crystal; space group; system; theory; remark; result
rutile SnO₂; -; Ni substitutional on Sn (Ni_Sn), neutral defect, directionally averaged; PBEsol (partly with r2SCAN force constants) + T-matrix and Boltzmann transport; the same calculation in r2SCAN missed its lab check; "threshold defect concentration (lowering the lattice thermal conductivity at 300 K by 10%) 4.5e+19 cm⁻³; threshold defect concentration (lowering the lattice thermal conductivity at 300 K by 50%) 7.6e+20 cm⁻³"
interstitial H near the interface of Al2O3 on GaN(0001); -; 5.1 Å into the GaN from interface 2, the N face, (000-1), of GaN against Al2O3, bonded to 1 N at charge +1, bonded to 3 Ga at charge -1; HSE; "one site in one model; this method missed its lab check"; effective correlation energy U (charge 0) -2.00 eV
the aqueous cleavage of the Si-N bond of Si(NH2)3-N(SiH3)2 (a cluster model of silicon nitride) by HF with acetic acid; -; 3 further explicit waters, etchant at 1 mol/L, its parts already together, associative path; ωB97M-V/C-PCM//B3LYP-D4; "this method missed its lab check; probably overstates the barrier, as another protonated group would leave first; another path, with a much lower barrier, may be taken instead; ωB97M-V's Si-N barriers are far below those from measured etch rates"; "Gibbs energy barrier at 25 °C (largest rise from the reactants or any minimum reached first, even off the path) 89.3 kJ/mol; log10 of the Eyring rate per bond in s⁻¹ (25 °C, 1 mol/L of preassociated etchant) -2.9"
second transition state in the aqueous oxidation of the Ge-Si bond of Ge(OSiH3)3-SiH3 (a cluster model of SiGe under its native oxide) by H2O2; -; "3 further explicit waters, etchant at 1 mol/L, multistep oxidation; at this point: Ge-Si breaks"; ωB97M-V/SMD//B3LYP-D4; -; "Ge-Si Wiberg bond order (bond to the leaving group) 0.56; intrinsic atomic orbital charge on the central Ge 1.07 e; intrinsic atomic orbital charge on the leaving Si 0.75 e"
bare Ru(0001); -; "reaction Hf(MeCp)2Me(OMe) → C14H19HfO* + H* (by C-H scission; Hf(MeCp)2Me(OMe) = methoxo(methyl)bis(methylcyclopentadienyl)hafnium) at a full inhibitor layer of ethanol (bound by EtOH → C2H5O* + ½ H2; 5.7 per nm²), less one molecule per cell,, 1.57 nm² cell"; r2SCAN+rVV10; "not checked against measurements; an unconfirmed saddle; the inhibitors move aside, over an unknown barrier"; "transition-state energy (relative to the separated reactants) 0.09 eV; activation barrier (from the adsorbed state) 0.79 eV; shift of the transition-state energy by the inhibitor (inhibited less uninhibited surface, each at its best site) 2.41 eV"
wurtzite GaN; P63mc; Ge on Ga's site next to interstitial H, charge 0, Cs symmetry; PBEsol at r2SCAN's lattice; -; bond length H-Ge (at the defect) 1.675 Å
c-Si; -; In–Al complex (In_Si–Al_Si), charge -1, spin 1/2, about C3v symmetry, nucleus: Si with 3 Si at 2.33 to 2.34 Å and 1 In at 2.52 Å, 4.17 Å from the atom with the most spin, mean of 3 alike; DD-PBE0 on HSE06 geometries; -; net spin on the atom (in its Voronoi cell) 0.033 electrons
amorphous SiO₂ with 4.1×10¹⁴ OH/cm²; -; "reaction [C2H3O2]* + Ru(acac)2(CO)2 → [C2H3O2]Ru(acac)2(CO)* + CO (Ru(acac)2(CO)2 = bis(acetylacetonato)dicarbonylruthenium) at a full inhibitor layer of acetic acid (bound by AcOH + OH* → C2H3O2* + H2O; 3.4 per nm²), 1.45 nm² surface unit cell, gas-phase pressure of 10 Pa"; transition-state theory on rev-vdW-DF2//r2SCAN+rVV10; "not checked against measurements; an unconfirmed saddle; crowded by its periodic images; one patch of a glass that a learned potential made; the slab has a lower form; with estimated vibrations"; log10 of the rate constant of the reaction from the adsorbed state in s⁻¹ (250 °C) -11.0